Calculated properties

PBEsol+DMFT predicts that Mo2C (space group P-3m1) (on the lattice of Ta2C) has a computed VBM–CBM gap of 0.00 eV. Measurements on unstrained Mo2C (hexagonal, L'3 type, P63/mmc) find a band gap of 0 eV (a metal, no gap).
LAK gives orthorhombic Ge<sub>2</sub>Se (space group Cmcm, no. 63) (P = 2 GPa) a computed VBM–CBM gap of 0.00 eV.